First-principles data

gaseous AlCl(NEt2), name: chloro(diethylamido)aluminium; ωB97M-V//ωB97X-D3(BJ); ΔE for cation relaxation from the neutral equilibrium structure: -1.36 eV; negative-ion energy change on relaxing from the neutral's geometry: -0.60 eV
gas-phase protolysis Ru(C2H5)Cp(CO)2 + HCl → RuCpCl(CO)2 + C2H6; transition-state theory with Eckart tunneling on ωB97M-V//ωB97X-D3(BJ) (remark: this method missed its lab check on rates; one step's saddle wasn't found in DFT); log10 of the ratio of reaction rate to collision rate at 100 °C in the high-pressure limit: -14.9; log10 of the ratio of reaction rate to collision rate at 200 °C in the high-pressure limit: -12.7; log10 of the ratio of reaction rate to collision rate at 300 °C in the high-pressure limit: -11.2; log10 of the ratio of reaction rate to collision rate at 400 °C in the high-pressure limit: -10.1
bare W(110), C atom (in C8H23N4Zr; bonded to H and N, and to 3 W of the surface) of reacted Zr(NMe2)4 (split into C8H23N4Zr (on W) and H (on W)), coverage 0.88 per nm²; RPBE ΔSCF on r2SCAN+rVV10 geometries (remark: not checked against measurements; other products may be lower); C 1s XPS chemical shift vs. C bonded to 3 H and N in gas-phase Zr[N(CH3)2]4 (adsorbate-free surface work function added): -1.71 eV
clean β-Si₃N₄(0001) surface, Al atom (bonded to 3 N of the surface) of reacted AlCl3 (split into Al (on N) and 3 × Cl (on Si)), coverage 0.67 × 10¹⁴ cm⁻²; r2SCAN ΔSCF on r2SCAN+rVV10 geometries (remark: not checked against measurements; the surface is metastable, as it has a lower form; other products may be lower); Al 2p3/2 core-level shift with respect to Al bound to 3 Cl atoms in gaseous AlCl₃: -1.93 eV; initial-state term of ΔE_B(Al 2p3/2) relative to Al attached to 3 Cl in AlCl₃ gas: -0.27 eV; final-state effect on the Al 2p3/2 core-electron binding energy shift from Al bonded to 3 Cl in gaseous AlCl₃: -1.66 eV
non-crystalline In–Ga–Zn oxide with [In]:[Ga]:[Zn] = 2:2:1, O atom (of a hydroxyl; neighbours Ga at 1.89 Å (which has 4 O), Zn at 2.15 Å (5 O); H at 0.967 Å; 0.97 Å from the defect) at interstitial H (charge +1; as a hydroxyl; nearest metals Ga at 2.3 Å, Zn at 2.6 Å, Ga at 2.9 Å, In at 3.1 Å and Ga at 3.2 Å); DFT (r2SCAN) (remark: not checked against measurements; a learned potential made the glass; includes a lasting rearrangement of the glass; without the cell's charged background, about 0.2 eV higher per unit of positive charge; with the core hole its sign may differ); ΔE_B(O 1s, initial state) with respect to the pristine-film O average: 0.88 eV; initial-state O 1s core-level binding energy shift relative to the same atom in the defect-free structure: 0.71 eV
Al2Me6 adsorbed on bare Cu(111), molecularly adsorbed at 1.14 per nm²; r2SCAN+rVV10; adsorbate net charge from Bader analysis: -0.02 e; adsorbate-induced work-function shift, Δφ: -0.79 eV
Sc in place of Al at the Al₃Sc(111) / TaN(0001) (WC-type, Ta-terminated) coincidence interface, Γ = 1/0.87 nm⁻² (antisite atoms), 1:4 surface-cell registry, azimuthal rotation 0°, TaN strained -1.6% and -1.6%; DFT (r2SCAN) (remark: not checked against measurements; an idealized interface, with no sites tried inside the TaN; the host has moments that may be an artifact; the conductor would break within itself first); E_seg^FS, antisite from bulk Al₃Sc to the Al₃Sc fracture surface (negative = binding): -0.68 eV
SiF adsorbed on Rh(211), supercell area of 1.07 nm²; RPBE//rev-vdW-DF2 (remark: the surface itself rearranges); average formation energy per adsorbate at a coverage of 12.2 nm⁻², relative to gas-phase HF, SiH₄ and H₂: -2.25 eV